Simulation summary

We ran hybrid DFT (HSE06) on YbMn₂Ge₂ (ytterbium manganese germanide) (I4/mmm) (remark: doubtful: it includes the strain energy of another functional's geometry) and found that its formation energy is -0.13 eV/atom. We ran DFT (PBEsol) on As₄Ga₂In₆P₃Sb (Fmm2) and found that its formation energy is -0.19 eV/atom. When the La-Rh-In compound La₃RhIn₄ (Im3̄m) is calculated with RPA@r²SCAN, the formation energy is -0.21 eV/atom. We ran r²SCAN+SOC on Zr2S3 (C2/m) (remark: doubtful: it includes the strain energy of another functional's geometry) and found that its formation energy is -1.90 eV/atom. We ran SevenNet-l3i5+D3(BJ) (machine-learned potential) on keatite (O₂Si) (P4₃2₁2) (remark: doubtful: it relaxed to a cell whose proportions differ from the given one's by over 8%) and found that its formation energy is -2.81 eV/atom. Experimentally, O2Si (alpha, P3121) has a formation enthalpy of -910.94 kJ/mol (298 K). We ran DFT (r2SCAN) on the Mg-Cu-Zn compound Mg₅Cu₄Zn (P4/mmm) and found that its formation energy is -0.07 eV/atom. When CrS₈Sb₃ (R3̄m) is calculated with revTPSS (remark: doubtful: it includes the strain energy of another functional's geometry), the formation energy is -0.31 eV/atom. We ran mBEEF on AsBaP₂ (P1̄) and found that its formation energy is -0.77 eV/atom. We ran MACE-MPA-0 (machine-learned potential) on ZnCdSn₂O₆ (zinc cadmium tin oxide) (R32) and found that its formation energy is -1.59 eV/atom. When AlF₄Ga₃S₄ (P3m1) is calculated with r²SCAN+D3(BJ), the formation energy is -1.81 eV/atom. We ran hybrid DFT (HSE06) on the Ti-Pd-Al compound Ti₃PdAl₂ (Cmmm) (remark: doubtful: it includes the strain energy of another functional's geometry) and found that its formation energy is -0.51 eV/atom. When the Au-Cu-Sn compound Au₅CuSn₆ (P3̄1m) is calculated with DFT (r2SCAN), the formation energy is -0.10 eV/atom. We ran WC on As₂GaIn₆Sb₅ (R3m) (remark: doubtful: it includes the strain energy of another functional's geometry) and found that its formation energy is -0.08 eV/atom. We ran BEEF-vdW on the Pd-Rh-Pt-Ag compound PdRh₄Pt₃Ag₄ (Cm) and found that its formation energy is 0.09 eV/atom. We ran DFT (PBEsol) on FN₂Sr₂ (C2/c) and found that its formation energy is -1.63 eV/atom. We ran optB88-vdW on the Sr-Pd-Au-Ga compound Sr₂Pd₄AuGa₃ (P4̄m2) (remark: doubtful: it includes the strain energy of another functional's geometry) and found that its formation energy is -0.71 eV/atom.